Simulation summary

According to PBEsol, a (110)-oriented surface of rock-salt silver(I) chloride (15.4 Å film) has a VBM depth below vacuum of 5.53 eV. When AgCl (Fm-3m) is measured, the ionisation energy is 6 eV (photoemission threshold).
According to rev-vdW-DF2, scandium incorporated on the niobium sublattice (Sc_Nb) in Hf3Nb2Al3 (P6_3/mcm, #193) (25% Sc) has a N(E) within ~0.4 eV of E_F of 0.828 states/eV per atom.
According to PBE, a (001)-oriented surface of magnesium metatitanate (C2/m, #12) (5.9 Å film) has an electron affinity χ of 3.24 eV.
At the r2SCAN level, potassium chromite (C2/m, #12) shows an a of 5.253 angstrom, a length of lattice vector b of 3.055 angstrom and a lattice constant c of 6.214 angstrom.